When rhombohedral Li8SrSi in R-3m, #166 (element: Sr) is calculated with PET-MAD, harmonic, on a structure that the potential relaxed and DFT didn't, the MLIP-predicted per-axis RMS thermal displacement of Sr atoms at 298 K is 0.162 Å.